When a neutral Te vacancy defect (Vac_Te) (site 2 of 2) in ordered SnS0.5Se0.5Te [P3m1, trigonal] (24-atom cell, from the pure elements) is calculated with SCAN (remark: doubtful: it includes the strain energy of another functional's geometry), the formation energy is 0.2 eV.